First-principles data

When YZr5O12 [P1] is calculated with DFT (r2SCAN), the highest phonon frequency is 747 cm-1, the highest longitudinal phonon frequency at gamma is 730 cm-1, the mean phonon frequency is 356 cm-1, the Debye temperature of the mean phonon frequency is 683 K, the widest phonon gap is 0 cm-1 and the zero point energy is 66.2 meV/atom.
We ran r2SCAN+rVV10 on o'-P2O5 [Pnma] (at 300 K) and found that its median speed (heat carriers along the worst direction) is 2.4 km/s and its median lifetime (heat carriers along the worst direction) is 12 ps.